Calculated properties

Compound & Space group & Case & Theory & Remark & Result \\
\hline
bixbyite In2O3 & Ia-3 & Ti on In's site next to a vacancy of In, on the In site with 6 O neighbours at a mean 2.18 Å and the In site with 6 O neighbours at a mean 2.19 Å, net spin 2 μB at charge +2 and 1 μB at charge +1 & HISS & the same atoms are lower as another defect & mass-weighted structural difference ΔQ = (Σ m$_i$ ΔR_i²)^½ between charge states +2 and +1 3.09 amu^½ Å; maximum atomic displacement between charge states +2 and +1 0.17 Å \\
4H-silicon carbide & - & (Mg$_{\mathrm{Si}}$–B$_{\mathrm{C}}$) defect complex, on the quasi-cubic site of C and the quasi-cubic site of Si, net spin 2 μB at charge +1 and 1 μB at charge 0, in a metastable form at charge 0 & DD-r2SCAN & one charge is never the lowest (negative U) & mass-weighted structural difference ΔQ = (Σ m$_i$ ΔR_i²)^½ between charge states +1 and 0 1.02 amu^½ Å; maximum atomic displacement between charge states +1 and 0 0.09 Å \\
InGaZnO$_4$ (IGZO) & P2/m & (N$_{\mathrm{O}}$–Li$_{\mathrm{Zn}}$) defect complex, with its cations ordered, on the O site with 2 Ga + 2 Zn neighbours at a mean 2.03 Å, net spin 2 μB at charge +2 and 1 μB at charge +1, in a metastable form at charge +2 & r2SCAN & one charge is never the lowest (negative U); one charge would lose its carrier to a band & mass-weighted structural difference ΔQ = (Σ m$_i$ ΔR_i²)^½ between charge states +2 and +1 4.61 amu^½ Å; maximum atomic displacement between charge states +2 and +1 0.43 Å \\
wurtzite gallium nitride & - & (F$_{\mathrm{i}}$–P$_{\mathrm{N}}$) defect complex, net spin 1 μB at charge 0 and 0 μB at charge -1 & HISS & one charge is never the lowest (negative U) & mass-weighted structural difference ΔQ = (Σ m$_i$ ΔR_i²)^½ between charge states 0 and -1 2.19 amu^½ Å; maximum atomic displacement between charge states 0 and -1 0.23 Å \\